1. monoclinic NbCrSe5(001) slab [#11], top layer a half-occupied layer of Se, then NbSe: r2SCAN+rVV10 surface energy 0.45 J/m2
2. monoclinic ZnSrTeO5(110) slab [#15], top layer SrO, then Zn: r²SCAN surface energy 0.85 J/m2
3. ilmenite-type calcium stannate(01-12) slab, top layer O, then O and Ca: r²SCAN surface energy 1.15 J/m2
4. La3Ga2Sn3 [Cmcm], (110) surface, ending in Sn over La: r²SCAN surface energy 0.95 J/m2
5. trigonal Ta2Zn4O9(0001) slab [#165], top layer Zn, then 3 O: r²SCAN surface energy 0.80 J/m2
6. Ba2LaAlTe5 [Cmc21], (010) surface, ending in Te over Te: r2SCAN+rVV10 surface energy 0.47 J/m2
7. tetragonal Ga2PtNiLa(103) slab [#129], top layer NiGa, then Pt: r²SCAN surface energy 1.22 J/m2
8. tetragonal Al2BaSi2(101) slab [#139], top layer a half-occupied layer of Ba, then Al: r²SCAN surface energy 0.82 J/m2
9. cubic AlNbNi2(110) slab [#225], top layer AlNbNi2, then AlNbNi2: r²SCAN surface energy 2.09 J/m2
10. tetragonal Nb4N5(101) slab [#87], top layer N, then Nb: r²SCAN surface energy 1.89 J/m2
11. monoclinic ordered Sr0.5Ca0.5O2(10-1) slab [#5], top layer 2 O, then SrCa: r²SCAN surface energy 0.51 J/m2
12. orthorhombic KYSe2O6(101) slab [#62], top layer O, then 2 K: r²SCAN surface energy 0.34 J/m2
13. cubic ordered Hg0.75Zn0.25S(100) slab [#215], top layer a half-occupied layer of Hg, then 2 S: r2SCAN+rVV10 surface energy 0.35 J/m2
14. rhombohedral boron carbide(0001) slab, top layer a half-occupied layer of C, then 3 B: r²SCAN surface energy 3.01 J/m2
15. cubic Tl3Gd(111) slab [#221], top layer Tl3Gd, then Tl3Gd: r²SCAN surface energy 0.61 J/m2
16. wolframite-type MgWO4 [P2/c], (010) surface, ending in 2 O over Mg: r²SCAN surface energy 0.66 J/m2
17. Heusler InCu2Sc(110) slab, top layer InCu2Sc, then InCu2Sc: r²SCAN surface energy 1.45 J/m2
18. hexagonal Sc4SbS3(10-12) slab [#194], top layer Sb, then a half-occupied layer of Sc, ScS, a half-occupied layer of Sc, Sc and S: r²SCAN surface energy 0.89 J/m2
19. tetragonal GaMnGe(100) slab [#129], top layer GaMnGe, then GaMnGe: r²SCAN surface energy 1.04 J/m2
20. orthorhombic SnCa2Se3(011) slab [#71], top layer a half-occupied layer of Sn, then Se: r2SCAN+rVV10 surface energy 0.52 J/m2
21. rock salt lanthanum monotelluride(110) slab [#225], top layer a half-occupied layer of LaTe, then LaTe: r2SCAN+rVV10 surface energy 0.83 J/m2
22. C14 Mg2Er(0001) slab, top layer a half-occupied layer of Mg, then Er: r²SCAN surface energy 1.10 J/m2
23. orthorhombic manganese sulfate(001) slab [#63], top layer a half-occupied layer of Mn, then O: r2SCAN+U surface energy 0.72 J/m2
24. monoclinic AsTeSe(20-1) slab [#12], top layer Se, then Te: r2SCAN+rVV10 surface energy 0.18 J/m2